{"formula": "CCHCCHCHO_ads on ruthenium (0001)", "xc": "rev-vdW-DF2", "net Bader charge on the adsorbate [e]": -1.23, "work function change on adsorption (one adsorbate per 1.02 nm²) [eV]": -0.41, "highest harmonic wavenumber of the adsorbate [cm-1]": 3001}
{"formula": "CHC(CF3)O adsorbed on Rh(111)", "xc": "rev-vdW-DF2", "net Bader charge on the adsorbate [e]": -0.66, "work function change on adsorption (one adsorbate per 1.01 nm²) [eV]": 0.30, "highest harmonic wavenumber of the adsorbate [cm-1]": 2847}
{"formula": "NMe3 adsorbed on TiN(111), with a full layer of O in the places of the next N, and H on one O in three", "case": "associative (non-dissociative) adsorption at 1.08 nm⁻²", "xc": "r2SCAN+rVV10", "remark": "an idealized termination", "net Bader charge on the adsorbate [e]": 0.24, "work function change on adsorption [eV]": -1.44}
{"formula": "SiOH_ads on tungsten (110)", "xc": "rev-vdW-DF2", "net Bader charge on the adsorbate [e]": -0.23, "work function change on adsorption (one adsorbate per 1.14 nm²) [eV]": -0.13, "highest harmonic wavenumber of the adsorbate [cm-1]": 3700}
{"formula": "Ti(cyclo[CCHCHCHCH]) adsorbed on Si/Ti-terminated C54-TiSi2(131) (axes a < b < c)", "xc": "rev-vdW-DF2", "net Bader charge on the adsorbate [e]": -0.33, "work function change on adsorption (one adsorbate per 1.11 nm²) [eV]": -0.50, "highest harmonic wavenumber of the adsorbate [cm-1]": 3133}
{"formula": "CH3N(CH)CH_ads on iridium (111)", "xc": "rev-vdW-DF2", "net Bader charge on the adsorbate [e]": -0.07, "work function change on adsorption (one adsorbate per 1.03 nm²) [eV]": -1.38, "highest harmonic wavenumber of the adsorbate [cm-1]": 3056}
{"formula": "BMe3 adsorbed on amorphous Al2O3 with 7.2 OH per nm²", "case": "associative (non-dissociative) adsorption at 0.90 nm⁻²", "xc": "r2SCAN+rVV10", "remark": "one small patch, and a learned potential made the glass; the surface is metastable, as it has a lower form", "net Bader charge on the adsorbate [e]": -0.01, "vacuum level shift on adsorption [eV]": 0.59}
{"formula": "CHC(CF2)O_ads on copper (111)", "xc": "rev-vdW-DF2", "net Bader charge on the adsorbate [e]": -0.81, "work function change on adsorption (one adsorbate per 0.9 nm²) [eV]": -0.14, "highest harmonic wavenumber of the adsorbate [cm-1]": 3001}
{"formula": "Hf(NEtMe)4 adsorbed on α-quartz SiO2(0001) with 9.7 geminal silanols per nm²", "case": "associative (non-dissociative) adsorption at 0.70 nm⁻²", "xc": "r2SCAN+rVV10", "remark": "at best metastable, as a reacted form is lower in r2SCAN+rVV10", "net Bader charge on the adsorbate [e]": 0.03, "vacuum level shift on adsorption [eV]": -0.17}
{"formula": "CHCHCHCCCHO_ads on molybdenum (110)", "xc": "rev-vdW-DF2", "net Bader charge on the adsorbate [e]": -2.37, "work function change on adsorption (one adsorbate per 1.12 nm²) [eV]": -0.52, "highest harmonic wavenumber of the adsorbate [cm-1]": 3080}
{"formula": "EtNH2 adsorbed on Si0.5Ge0.5(100)-(2×1), with one H on each dimer atom", "case": "coverage 0.82 per nm², intact", "xc": "r2SCAN+rVV10", "remark": "one random arrangement of the alloy", "net Bader charge on the adsorbate [e]": -0.01, "vacuum level shift on adsorption [eV]": -0.24}
{"formula": "Ir(PF3)2 adsorbed on Si-terminated IrSi(011) (axes b < a < c)", "xc": "rev-vdW-DF2", "net Bader charge on the adsorbate [e]": -0.45, "work function change on adsorption (one adsorbate per 1.57 nm²) [eV]": 0.14, "highest harmonic wavenumber of the adsorbate [cm-1]": 851}
{"formula": "MeOH adsorbed on Si(111), with one Cl on each top Si atom", "case": "associative (non-dissociative) adsorption at 0.87 nm⁻²", "xc": "r2SCAN+rVV10", "net Bader charge on the adsorbate [e]": -0.01, "vacuum level shift on adsorption [eV]": 0.27}
{"formula": "SiMe3F adsorbed on bare NiAl(110)", "case": "coverage 1.08 per nm², intact", "xc": "r2SCAN+rVV10", "net Bader charge on the adsorbate [e]": -0.10, "work function change on adsorption [eV]": -1.27}